Computed values

harmonic transition-state theory on r²SCAN+rVV10//rev-vdW-DF2 run on *MoCl5 → *MoCl4 + *Cl on NH*-precovered Mo(110), 10.7 NH* nm⁻², cell cross-section 1.12 nm^2 (remark: the same calculation in rev-vdW-DF2 missed its lab check on clean surfaces' barriers; the layer rearranges into a higher form than its reference, and a lower one may exist; an adsorbed state may be short-lived; the barrier may be too high, as the path starts above the reactants' lowest state; may be too fast, as any rise to the separated fragments isn't counted) finished: log10 of the rate constant of the forward reaction in s⁻¹ at 200 °C = -3.5, log10 of the rate constant of the forward reaction in s⁻¹ at 300 °C = -0.8, log10 of the rate constant of the forward reaction in s⁻¹ at 400 °C = 1.1
harmonic transition-state theory on rev-vdW-DF2 run on reaction Ru(dmbd)(CO)3* → Ru(CO)3* + dmbd* on Ru(0001) precovered with 5.0 O per nm², 1.59 nm² cell, dmbd: 2,3-dimethylbutadiene (remark: this method missed its lab check on clean surfaces' barriers; the layer rearranges into a higher form than its reference, and a lower one may exist; a lower path may have been missed; only an estimate, as no saddle converged; may be too fast, as any rise to the separated fragments isn't counted; further bonds break past the saddle) finished: log10 of the rate constant of the forward reaction in s⁻¹ at 200 °C = -10.7, log10 of the rate constant of the forward reaction in s⁻¹ at 300 °C = -6.7, log10 of the rate constant of the forward reaction in s⁻¹ at 400 °C = -3.9, log10 of the reactive sticking coefficient at 300 °C, neglecting site blocking by the layer = -1.0
harmonic transition-state theory on optB88-vdW//rev-vdW-DF2 run on *C2H4 → *CH2CH + *H on CH3C*-precovered Ir(111), 3.9 CH3C* nm⁻², cell cross-section 1.03 nm^2 (remark: the same calculation in rev-vdW-DF2 missed its lab check on clean surfaces' barriers) finished: log10 of the rate constant of the forward reaction in s⁻¹ at 200 °C = 7.6, log10 of the rate constant of the forward reaction in s⁻¹ at 300 °C = 8.5, log10 of the rate constant of the forward reaction in s⁻¹ at 400 °C = 9.1, log10 of the backward rate constant in site⁻¹ s⁻¹ at 300 °C and unit coverages = 7.3
harmonic transition-state theory on RPBE//rev-vdW-DF2 run on *RhCl(CO)2 + *Al → *Rh(CO)2 + *AlCl on Rh(211) (remark: a lower path, on which other bonds change too, may exist) finished: log10 of the forward rate constant in s⁻¹ at 200 °C, per site at unit coverages = 11.3, log10 of the forward rate constant in s⁻¹ at 300 °C, per site at unit coverages = 11.6, log10 of the forward rate constant in s⁻¹ at 400 °C, per site at unit coverages = 11.8, log10 of the backward rate constant in site⁻¹ s⁻¹ at 300 °C and unit coverages = 3.9